Computed values

According to DFT-HSE06, ordered LaNiAs0.5Sb0.25P0.25 (space group Imm2) has a computed band gap of 0.00 eV.
According to r2SCAN+SOC, LaLu2Cu (space group P4mm) has a DOS within ~0.4 eV of EF of 1.226 states/eV per atom.
According to DFT-PBEsol, AgZn2AlSe3S (space group Cm) (remark: doubtful) has a direction-averaged optical dielectric constant of 7.176 and a polarization-averaged long-wavelength refractive index of 2.679.
At the DFT-PBEsol level, Ca2PtAu (space group P4/mmm) shows a ρλ figure of merit for basal-plane transport of 12.42 10⁻¹⁶ Ω m², an out-of-plane (c-axis) ρλ product of 13.87 10⁻¹⁶ Ω m², a Poisson's ratio from the Hill-averaged bulk and shear moduli of 0.309, a speed of sound (longitudinal, polycrystalline) of 3.400 km/s, a transverse sound velocity vt of the polycrystalline aggregate of 1.787 km/s and an elastic Debye temperature θD of 213.9 K.
According to DFT-PBEsol, K2Li2SnTe4 (space group C222) has a computed minimum direct band gap of 0.842 eV.
At the DFT-r2SCAN level, Ag2TiCl6 (space group R-3) (remark: doubtful) shows an effective mass of electrons of 2.02 mₑ.
At the DFT-PBEsol level, In2B4P3Sb3 (space group P3m1) shows a lowest zone-center optical phonon frequency (negative if imaginary) of 37.81 1/cm.
At the MS-B86bl level, TiNbSi2 (space group C2/m) shows a volume per atom of 15.2 Å^3/atom.
At the DFT-PBEsol level, LiSrCuF6 (space group P312) (+2.25% [1-100] uniaxial strain, lateral dimensions fixed) (remark: without LO-TO splitting) shows a highest-frequency Γ mode without LO–TO splitting of 487 1/cm.
According to DFT-PBEsol, ordered BeCd0.25Zn0.75Te2 (space group P3m1) has an elastic Debye temperature θD of 250.8 K.
According to optB88-vdW, BaHOI (space group P63mc) has an effective mass of electrons of 0.34 mₑ.
According to SG4, Sb4BNAs4 (space group I-4) has a formation energy per atom of 0.26 eV per atom.